DFT results

| Formula | Symmetry | Theory | Result |
|---|---|---|---|
| ScZrSi2 | Amm2 | r2SCAN meta-GGA | volume 18 Å³ per atom |
| Rb4CrSe3 | Cc | r2SCAN meta-GGA | density 3.45 g/cm³; energy above competing phases 66 meV/atom; cohesive energy 2.84 eV/atom |
| YbCuAs | P-62m | r2SCAN meta-GGA | bulk modulus 82 GPa |
| CaCoGaSi | Cmcm | r2SCAN meta-GGA | volume 17 Å³ per atom |
| Sr2PdTl | Fm-3m | DFT (PBE) | magnetic moment 0.0 μB per atom |
| chromium oxybromide (CrOBr) | Pmmn | DFT (PBE) | density 4.10 g/cm³; energy above competing phases 58 meV/atom; cohesive energy 4.27 eV/atom |
| LaPdGa2 | Cmcm | r2SCAN meta-GGA | shear modulus 22 GPa; Young's modulus 59 GPa |
| Li3Al2H8(BH4) | P21 | a fit to the RPA's screening (on r2SCAN's bands) | inverse range of the screening 1.11 Å⁻¹ |
| BaFeO3 | P63/mmc | r2SCAN+U | formation energy -2.2 eV per atom |
| TlLaS4 | P4/nbm | r2SCAN meta-GGA | magnetic moment 0.0 μB per atom |
| SrNi3Cu2Sb3 | Cmcm | r2SCAN meta-GGA | computed band gap 0.0 eV |
| cesium tetrabromopalladate(II) (Cs2PdBr4) | P42/mnm | r2SCAN+rVV10 | volume 40 Å³ per atom |
| Tl2AgCrF6 | Fm-3m | DFT (PBE) | magnetic moment 0.0 μB per atom |
| BaAg4TeSe2 | Cmcm | r2SCAN+rVV10 | density 7.09 g/cm³; cohesive energy 3.51 eV/atom |
| BaTcPF | P4/nmm | r2SCAN meta-GGA | magnetic moment 0.1 μB per atom |
| Mg5Ni3Zn2 | Cmcm | r2SCAN meta-GGA | density 4.39 g/cm³; energy above competing phases 98 meV/atom; cohesive energy 2.64 eV/atom; states at Fermi level 0.54 per eV per atom |